DFT results

Sc2MgCo2 (P4/m)
functional: r2SCAN
plasma frequency: 3.05 eV
square root of the mean-square Fermi velocity: 4.17 ×10⁵ m/s
figure of merit ρ0λ: 26.1 ×10⁻¹⁶ Ω m²
lowest Drude plasma frequency: 2.95 eV
plasma frequency along the direction where it is highest: 3.10 eV
best-axis ρλ: 25.6 ×10⁻¹⁶ Ω m²

Y2AuSn3 (Fmmm)
functional: r2SCAN
plasma frequency: 3.29 eV
square root of the mean-square Fermi velocity: 5.07 ×10⁵ m/s
figure of merit ρ0λ: 25.6 ×10⁻¹⁶ Ω m²
lowest Drude plasma frequency: 2.54 eV
plasma frequency along the direction where it is highest: 4.32 eV
best-axis ρλ: 16.7 ×10⁻¹⁶ Ω m²

MgMn2RuC (P4/mmm)
functional: r2SCAN
plasma frequency: 3.49 eV
square root of the mean-square Fermi velocity: 4.37 ×10⁵ m/s
figure of merit ρ0λ: 18.7 ×10⁻¹⁶ Ω m²
lowest Drude plasma frequency: 3.25 eV
plasma frequency along the direction where it is highest: 3.60 eV
best-axis ρλ: 17.6 ×10⁻¹⁶ Ω m²

Ca3Cu2In9 (Immm)
functional: r2SCAN
plasma frequency: 4.26 eV
square root of the mean-square Fermi velocity: 7.45 ×10⁵ m/s
figure of merit ρ0λ: 21.0 ×10⁻¹⁶ Ω m²
lowest Drude plasma frequency: 3.66 eV
plasma frequency along the direction where it is highest: 4.78 eV
best-axis ρλ: 17.0 ×10⁻¹⁶ Ω m²